{"compound": "YAl3O6", "space_group": "R3", "method": "PBEsol", "crystallographic density D_x [g/cm3]": 4.564, "mean nearest-neighbour (NN) spacing [angstrom]": 1.911, "unit cell dimension a [angstrom]": 5.035, "c [angstrom]": 13.22, "average nearest-neighbor distance at the 6-coordinate Y site [angstrom]": 2.288}
{"compound": "hexagonal close-packed aluminum", "expt.": "Al (cubic, Fm-3m): density 2.7 g/cm³ (293 K)", "method": "PBE", "crystallographic density D_x [g/cm3]": 2.695, "mean nearest-neighbour (NN) spacing [angstrom]": 2.842, "unit cell dimension a [angstrom]": 2.842, "c [angstrom]": 4.752, "average nearest-neighbor distance at the 12-coordinate Al site [angstrom]": 2.865}